trigonal Se in P3121, +1.5% shear strain between [0001] and [1-100] by PET-MAD-S 1.6+D3(BJ) (machine-learned potential) → strain-induced change in total energy 0.296 meV/atom, shear stress 0.235 GPa